Relaxed structures from a DFT study of CH2NCH2 adsorbed on Al/Cu-terminated η2-CuAl(001) (axes b < c < a)

They can include metastable forms and reference structures, such as a clean host or a free molecule. Learned potentials proposed many of the starting structures, and made any amorphous part.

A slab (Al60C2Cu55H4N), relaxed in rev-vdW-DF2 with the first 80 atoms held:
122
Lattice="11.861 0 0 -5.7262 10.3872 0 0 0 27.5" pbc="T T F"
Al 3.222 1.439 6
Cu 5.719 1.651 6.026
Al -0.295 3.516 6
Cu 2.202 3.728 6.026
Al 8.048 5.594 6
Cu -1.315 5.806 6.026
Al 4.531 7.671 6
Cu 7.028 7.883 6.026
Al 1.013 9.749 6
Cu 3.511 9.961 6.026
Al 8.217 1.863 6.053
Al 4.699 3.94 6.053
Al 1.182 6.018 6.053
Al -2.335 8.095 6.053
Al 6.008 10.173 6.053
Cu 1.074 1.818 7.314
Cu 9.417 3.895 7.314
Cu 5.9 5.973 7.314
Cu 2.382 8.05 7.314
Cu -1.135 10.128 7.314
Cu 10.333 1.429 7.399
Cu 6.815 3.507 7.399
Cu 3.298 5.584 7.399
Cu -0.219 7.662 7.399
Cu -3.737 9.739 7.399
Al 5.745 1.694 8.638
Al 2.228 3.772 8.638
Al -1.29 5.849 8.638
Al 7.054 7.926 8.638
Al 3.536 10.004 8.638
Al 2.954 0.985 8.86
Al -0.563 3.063 8.86
Al 7.78 5.14 8.86
Al 4.263 7.217 8.86
Al 0.745 9.295 8.86
Al 0.163 0.276 9.083
Al 8.507 2.353 9.083
Al 4.989 4.431 9.083
Al 1.472 6.508 9.083
Al -2.046 8.586 9.083
Cu 7.436 0.541 10.321
Cu 3.919 2.618 10.321
Cu 0.401 4.696 10.321
Cu -3.116 6.773 10.321
Cu 5.227 8.851 10.321
Cu 4.834 0.152 10.406
Cu 1.317 2.229 10.406
Cu -2.201 4.307 10.406
Cu 6.143 6.384 10.406
Cu 2.625 8.462 10.406
Al 9.552 0.107 11.668
Cu 0.189 0.319 11.694
Al 2.686 0.531 11.72
Al 6.035 2.185 11.668
Cu 8.532 2.397 11.694
Al -0.832 2.608 11.72
Al 2.517 4.262 11.668
Cu 5.015 4.474 11.694
Al 7.512 4.686 11.72
Al -1 6.34 11.668
Cu 1.497 6.551 11.694
Al 3.995 6.763 11.72
Al -4.518 8.417 11.668
Cu -2.02 8.629 11.694
Al 0.477 8.841 11.72
Cu 7.404 0.486 12.982
Cu 3.886 2.564 12.982
Cu 0.369 4.641 12.982
Cu -3.148 6.718 12.982
Cu 5.195 8.796 12.982
Cu 4.802 0.097 13.067
Cu 1.284 2.175 13.067
Cu -2.233 4.252 13.067
Cu 6.111 6.33 13.067
Cu 2.593 8.407 13.067
Al 0.214 0.362 14.305
Al 8.557 2.44 14.305
Al 5.04 4.517 14.305
Al 1.523 6.595 14.305
Al -1.995 8.672 14.305
Al 5.795 1.758 14.535
Al 2.261 3.827 14.535
Al -1.258 5.923 14.535
Al 7.107 7.935 14.579
Al 3.518 10.055 14.579
Al 2.985 1.037 14.74
Al -0.533 3.114 14.74
Al 4.268 7.226 14.691
Al 7.84 5.167 14.756
Al 0.74 9.36 14.756
Cu 5.443 9.217 15.929
Cu 10.296 1.283 16.026
Cu -3.848 9.636 16.026
Cu 6.731 3.373 16.073
Cu 3.206 5.428 16.072
Cu -0.296 7.524 16.073
Cu 7.744 0.977 16.234
Cu 4.172 3.052 16.181
Cu 0.659 5.127 16.181
Cu -2.883 7.253 16.234
Al 8.941 3.077 17.091
Al 5.433 5.19 17.104
Al 1.922 7.264 17.104
Al -1.622 9.315 17.091
Cu 3.018 1.118 17.245
Cu -0.478 3.183 17.245
Cu 4.355 7.374 17.156
Al 5.524 1.306 17.3
Al 1.952 3.304 17.278
Cu 7.859 5.343 17.256
Al -1.524 5.468 17.3
Cu 0.884 9.462 17.256
Al 0.484 0.819 17.472
Al 6.8 7.723 17.538
Al 3.48 9.683 17.537
N 6.008 10.173 18.997
C 6.698 8.981 19.285
C 4.631 10.202 19.285
H 9.989 0.845 19.411
H -4.083 9.156 19.411
H 6.277 8.419 20.132
H 4.342 9.562 20.132

A slab (Al60C2Cu55H4N), relaxed in rev-vdW-DF2 with the first 80 atoms held:
122
Lattice="11.861 0 0 -5.7262 10.3872 0 0 0 27.5" pbc="T T F"
Al 3.222 1.439 6
Cu 5.719 1.651 6.026
Al -0.295 3.516 6
Cu 2.202 3.728 6.026
Al 8.048 5.594 6
Cu -1.315 5.806 6.026
Al 4.531 7.671 6
Cu 7.028 7.883 6.026
Al 1.013 9.749 6
Cu 3.511 9.961 6.026
Al 8.217 1.863 6.053
Al 4.699 3.94 6.053
Al 1.182 6.018 6.053
Al -2.335 8.095 6.053
Al 6.008 10.173 6.053
Cu 1.074 1.818 7.314
Cu 9.417 3.895 7.314
Cu 5.9 5.973 7.314
Cu 2.382 8.05 7.314
Cu -1.135 10.128 7.314
Cu 10.333 1.429 7.399
Cu 6.815 3.507 7.399
Cu 3.298 5.584 7.399
Cu -0.219 7.662 7.399
Cu -3.737 9.739 7.399
Al 5.745 1.694 8.638
Al 2.228 3.772 8.638
Al -1.29 5.849 8.638
Al 7.054 7.926 8.638
Al 3.536 10.004 8.638
Al 2.954 0.985 8.86
Al -0.563 3.063 8.86
Al 7.78 5.14 8.86
Al 4.263 7.217 8.86
Al 0.745 9.295 8.86
Al 0.163 0.276 9.083
Al 8.507 2.353 9.083
Al 4.989 4.431 9.083
Al 1.472 6.508 9.083
Al -2.046 8.586 9.083
Cu 7.436 0.541 10.321
Cu 3.919 2.618 10.321
Cu 0.401 4.696 10.321
Cu -3.116 6.773 10.321
Cu 5.227 8.851 10.321
Cu 4.834 0.152 10.406
Cu 1.317 2.229 10.406
Cu -2.201 4.307 10.406
Cu 6.143 6.384 10.406
Cu 2.625 8.462 10.406
Al 9.552 0.107 11.668
Cu 0.189 0.319 11.694
Al 2.686 0.531 11.72
Al 6.035 2.185 11.668
Cu 8.532 2.397 11.694
Al -0.832 2.608 11.72
Al 2.517 4.262 11.668
Cu 5.015 4.474 11.694
Al 7.512 4.686 11.72
Al -1 6.34 11.668
Cu 1.497 6.551 11.694
Al 3.995 6.763 11.72
Al -4.518 8.417 11.668
Cu -2.02 8.629 11.694
Al 0.477 8.841 11.72
Cu 7.404 0.486 12.982
Cu 3.886 2.564 12.982
Cu 0.369 4.641 12.982
Cu -3.148 6.718 12.982
Cu 5.195 8.796 12.982
Cu 4.802 0.097 13.067
Cu 1.284 2.175 13.067
Cu -2.233 4.252 13.067
Cu 6.111 6.33 13.067
Cu 2.593 8.407 13.067
Al 0.214 0.362 14.305
Al 8.557 2.44 14.305
Al 5.04 4.517 14.305
Al 1.523 6.595 14.305
Al -1.995 8.672 14.305
Al 5.795 1.758 14.534
Al 2.26 3.827 14.535
Al -1.259 5.923 14.534
Al 7.107 7.935 14.579
Al 3.517 10.055 14.579
Al 2.985 1.036 14.74
Al -0.533 3.114 14.74
Al 4.267 7.225 14.691
Al 7.84 5.167 14.756
Al 0.74 9.36 14.756
Cu 5.443 9.216 15.928
Cu 10.296 1.283 16.025
Cu -3.848 9.636 16.026
Cu 6.73 3.374 16.073
Cu 3.205 5.429 16.072
Cu -0.296 7.524 16.073
Cu 7.743 0.977 16.234
Cu 4.171 3.052 16.181
Cu 0.658 5.127 16.181
Cu -2.884 7.254 16.234
Al 8.94 3.077 17.091
Al 5.432 5.19 17.104
Al 1.921 7.264 17.104
Al -1.622 9.316 17.091
Cu 3.018 1.119 17.245
Cu -0.479 3.184 17.245
Cu 4.354 7.375 17.156
Al 5.523 1.306 17.299
Al 1.95 3.305 17.277
Cu 7.858 5.343 17.256
Al -1.524 5.468 17.299
Cu 0.884 9.462 17.256
Al 0.483 0.82 17.471
Al 6.799 7.724 17.538
Al 3.479 9.683 17.537
N 6.007 10.174 18.996
C 6.697 8.983 19.285
C 4.631 10.203 19.284
H 9.989 0.847 19.408
H -4.084 9.158 19.41
H 6.277 8.421 20.132
H 4.341 9.565 20.131

A slab (Al60C2Cu55H4N), relaxed in rev-vdW-DF2 with the first 80 atoms held:
122
Lattice="11.861 0 0 -5.7262 10.3872 0 0 0 27.5" pbc="T T F"
Al 3.222 1.439 6
Cu 5.719 1.651 6.026
Al -0.295 3.516 6
Cu 2.202 3.728 6.026
Al 8.048 5.594 6
Cu -1.315 5.806 6.026
Al 4.531 7.671 6
Cu 7.028 7.883 6.026
Al 1.013 9.749 6
Cu 3.511 9.961 6.026
Al 8.217 1.863 6.053
Al 4.699 3.94 6.053
Al 1.182 6.018 6.053
Al -2.335 8.095 6.053
Al 6.008 10.173 6.053
Cu 1.074 1.818 7.314
Cu 9.417 3.895 7.314
Cu 5.9 5.973 7.314
Cu 2.382 8.05 7.314
Cu -1.135 10.128 7.314
Cu 10.333 1.429 7.399
Cu 6.815 3.507 7.399
Cu 3.298 5.584 7.399
Cu -0.219 7.662 7.399
Cu -3.737 9.739 7.399
Al 5.745 1.694 8.638
Al 2.228 3.772 8.638
Al -1.29 5.849 8.638
Al 7.054 7.926 8.638
Al 3.536 10.004 8.638
Al 2.954 0.985 8.86
Al -0.563 3.063 8.86
Al 7.78 5.14 8.86
Al 4.263 7.217 8.86
Al 0.745 9.295 8.86
Al 0.163 0.276 9.083
Al 8.507 2.353 9.083
Al 4.989 4.431 9.083
Al 1.472 6.508 9.083
Al -2.046 8.586 9.083
Cu 7.436 0.541 10.321
Cu 3.919 2.618 10.321
Cu 0.401 4.696 10.321
Cu -3.116 6.773 10.321
Cu 5.227 8.851 10.321
Cu 4.834 0.152 10.406
Cu 1.317 2.229 10.406
Cu -2.201 4.307 10.406
Cu 6.143 6.384 10.406
Cu 2.625 8.462 10.406
Al 9.552 0.107 11.668
Cu 0.189 0.319 11.694
Al 2.686 0.531 11.72
Al 6.035 2.185 11.668
Cu 8.532 2.397 11.694
Al -0.832 2.608 11.72
Al 2.517 4.262 11.668
Cu 5.015 4.474 11.694
Al 7.512 4.686 11.72
Al -1 6.34 11.668
Cu 1.497 6.551 11.694
Al 3.995 6.763 11.72
Al -4.518 8.417 11.668
Cu -2.02 8.629 11.694
Al 0.477 8.841 11.72
Cu 7.404 0.486 12.982
Cu 3.886 2.564 12.982
Cu 0.369 4.641 12.982
Cu -3.148 6.718 12.982
Cu 5.195 8.796 12.982
Cu 4.802 0.097 13.067
Cu 1.284 2.175 13.067
Cu -2.233 4.252 13.067
Cu 6.111 6.33 13.067
Cu 2.593 8.407 13.067
Al 0.214 0.362 14.305
Al 8.557 2.44 14.305
Al 5.04 4.517 14.305
Al 1.523 6.595 14.305
Al -1.995 8.672 14.305
Al 5.788 1.759 14.531
Al 2.272 3.842 14.531
Al -1.231 5.924 14.515
Al 3.577 10.073 14.525
Al 7.059 7.971 14.559
Al 2.988 1.041 14.731
Al 7.824 5.157 14.733
Al -0.534 3.108 14.758
Al 4.262 7.279 14.754
Al 0.769 9.336 14.761
Cu -3.786 9.606 15.976
Cu 10.251 1.28 16.077
Cu 6.726 3.368 16.074
Cu 3.23 5.449 16.081
Cu -2.898 7.182 16.063
Cu -0.351 7.542 16.105
Cu 7.673 0.964 16.186
Cu 4.187 3.06 16.185
Cu 0.662 5.131 16.177
Cu 5.508 9.268 16.176
Al 0.596 0.951 17.135
Al 8.921 3.064 17.113
Al 5.445 5.189 17.139
Al 1.888 7.22 17.111
Cu 3.031 1.129 17.219
Cu 7.876 5.305 17.236
Al 5.454 1.218 17.267
Cu -0.472 3.205 17.259
Al 2.001 3.374 17.299
Al -1.535 5.463 17.258
Cu 4.392 7.386 17.27
Cu 0.786 9.418 17.274
Al 3.295 9.601 17.286
Al 6.935 7.627 17.51
Al -1.794 9.145 17.505
N -4.136 8.553 19.129
C -2.716 8.495 19.29
H -2.393 7.446 19.366
H 5.943 9.514 19.527
C -4.846 9.451 19.737
H -2.38 9.077 20.163
H -4.4 10.11 20.491
